First-principles data

[rev-vdW-DF2] OH-functionalized 4H-SiC(0001) with one group per top-layer Si atom, band of the bend of OH bonded to Si (mixed with the Si-O stretch of OH bonded to Si; the 4th highest in wavenumber of 4 such; one mode per cell) at the reacting site after the step O-H* + Hf(NMe2)4 → O-Hf(NMe2)3* + HNMe2, 1.0 nm² per periodic cell (remark: an idealized termination; the product may have lower forms): harmonic wavenumber = 904 cm-1